Compound & Symmetry & Theory & Result \\
\hline
SrCs2BrCl3 & #71 & r²SCAN+rVV10 shifted to the HSE06 gap & refractive index at 589 nm (along a) 1.60; refractive index at 589 nm (along b) 1.61; refractive index at 589 nm (along c) 1.61 \\
Sc4Y2Te9 & #165 & r²SCAN+rVV10 shifted to the HSE06 gap & refractive index at 589 nm (across c) 4.28; refractive index at 589 nm (along c) 4.07 \\